DFT results

crystal	space group	method	free-carrier plasma frequency [eV]	root-mean-square Fermi velocity [×10⁵ m/s]	ρ$_{0λ}$ product [×10⁻¹⁶ Ω m²]	minimum plasma energy ħω_p [eV]	maximum Drude plasma frequency [eV]	figure of merit ρλ along the optimal transport axis [×10⁻¹⁶ Ω m²]
CrMn2GaC	P4/mmm	r²SCAN	2.64	2.95	21.8	2.54	2.84	18.8